DFT results

## ordered GaAs0.5Sb0.5 (P3m1), biaxially strained by +3% in the (0001) plane
rSCAN results
remark: doubtful: it includes the strain energy of another functional's geometry
energy relative to the unstrained structure: 36.69 meV/atom

## ordered In0.6Al0.4As (R3m), biaxially strained by -1% in the (0001) plane
r²SCAN results
energy relative to the unstrained structure: 2.336 meV/atom
average in-plane stress (tensile positive): -1.434 GPa

## RuCoCuAl3 (Amm2), -2.4% uniaxial strain parallel to [100]
CHGNet 0.3.0 (machine-learned potential) results
energy relative to the unstrained structure: 2.100 meV/atom
uniaxial stress (tension positive): -2.179 GPa

## PdSb2 (Pa-3), -1% uniaxial strain parallel to [110]
CHGNet 0.3.0 (machine-learned potential) results
energy relative to the unstrained structure: 0.140 meV/atom
uniaxial stress (tension positive): -0.163 GPa

## CaCu2O2 (I41/amd), +1.6% uniaxial strain along [110]
r²SCAN results
energy relative to the unstrained structure: 0.569 meV/atom
uniaxial stress (tension positive): 1.035 GPa

## Cs2SnGeBr6 (P4/mmm), +2.25% shear strain between [100] and [001]
MACE-MPA-0 (machine-learned potential) results
energy relative to the unstrained structure: -3.297 meV/atom
shear stress σ_s: 0.151 GPa

## Zr4Ti3N7 (C2/m), biaxially strained by -2% in the (001) plane
MACE-MPA-0 (machine-learned potential) results
energy relative to the unstrained structure: 12.33 meV/atom
average in-plane stress (tensile positive): -9.043 GPa

## Te2As2S (C2/m), -1.2% biaxial strain in the (100) plane
LDA results
energy relative to the unstrained structure: 2.425 meV/atom
average in-plane stress (tensile positive): -1.338 GPa

## SnGeSi4 (Imm2), -2.25% (001) biaxial strain, out-of-plane dimension fixed
LDA results
energy relative to the unstrained structure: 13.98 meV/atom
average in-plane stress (tensile positive): -4.695 GPa

## MnRuAs (P-62m), -3% (0001) biaxial strain, out-of-plane dimension fixed
MACE-MPA-0 (machine-learned potential) results
energy relative to the unstrained structure: 31.25 meV/atom
average in-plane stress (tensile positive): -12.02 GPa

## ordered Ge0.3Si0.7 (R3m), +3% (0001) biaxial strain, out-of-plane dimension fixed
PBE results
energy relative to the unstrained structure: 22.73 meV/atom
average in-plane stress (tensile positive): 5.392 GPa

## ordered Ga0.5Al0.5P (R3m), +3% uniaxial strain parallel to [1-100]
GFN1-xTB (tight binding) results
energy relative to the unstrained structure: 6.157 meV/atom
uniaxial stress (tension positive): 3.005 GPa